optB88-vdW predicts that PdNiVTi₅ [Pmm2] ((100) plane strained biaxially by +4.5%) has a volume of 15.8 Å³ per atom.
PBEsol+DMFT predicts that AlGaTi [P6̄m2] has a largest lasting moment of a d shell in the paramagnet of 0.300 μB, a largest instantaneous moment of a d shell of 1.690 μB and a mass enhancement of the quasiparticles of 1.255.
PBEsol predicts that NiFeMn₂ [Pmm2] (under 2 GPa) has a density of states within about 0.2 eV of the Fermi level of 1.146 states/eV per atom and a mean Fermi velocity of 2.212 10⁵ m/s.
PET-OMAD-S (machine-learned potential) gives Zn₂Ge [Fm3̄m] a highest zone-centre vibration of the computed cell of 199.0 cm⁻¹.
SCAN gives AlCdAsSe [R3m] ((0001) plane strained biaxially by -2%) an energy relative to the unstrained cell of 7.568 meV/atom and a mean in-plane stress, positive in tension of -2.361 GPa.
SG4 predicts that CaSn2 [P-3m1] has a lowest optical phonon at the zone centre (negative if imaginary) of 140.1 cm⁻¹.
HSE06 predicts that t-ZrO₂ (uniaxially strained by +2% along [001], zero transverse strain) has a computed band gap of 5.77 eV. Experiment gives unstrained ZrO2 (tetragonal, P42/nmc) a band gap of 5.8 eV.
r2SCAN predicts that cubic CdF₂ (uniaxial [111] strain of -2.25%) has a lattice constant a of 5.397 Å, a density of 6.360 g/cm³, a mean distance to the nearest neighbour of 2.302 Å, a shortest distance from Cd to its first shell of neighbours of 2.302 Å, a longest distance from Cd to its first shell of neighbours of 2.349 Å and a mean transverse strain of 0.924 %. In the lab, unstrained CdF2 (Fm-3m) shows a density of 6.33 g/cm³ (298 K). In the lab, unstrained CdF2 (cF12, Fm-3m) shows a = 5.39 Å.
RPA@r2SCAN predicts that PdAu2InSb [P3m1] (remark: doubtful: it includes the strain energy of another functional's geometry) has a formation energy of -0.13 eV per atom.
HSE06 gives SnPb₂SSe₂ [Imm2] a computed band gap of 0.39 eV.
PBEsol gives MgSiSb₂ [Cm] a formation energy of 0.03 eV per atom.
optB88-vdW gives LiS₈ [P1̄] (remark: doubtful: the cells may differ in a second way, such as a distortion that only some of them made, so their differences needn't come from the stated change) a density of states within about 0.2 eV of the Fermi level of 0.230 states/eV per atom.
rVV10 gives CdSn2O2Br2 [C2/m] a bulk modulus of 30 GPa.
r2SCAN predicts that Ti₃O [R3̄c] has a density of states within about 0.2 eV of the Fermi level of 0.501 states/eV per atom.
RS-DDH predicts that CuRb₄KO₂Se [P4/mmm] has a computed smallest direct gap of 3.297 eV.
LDA predicts that InCdPd₁₀ [C2/m] (remark: doubtful: it includes the strain energy of another functional's geometry) has a formation energy of -0.23 eV per atom.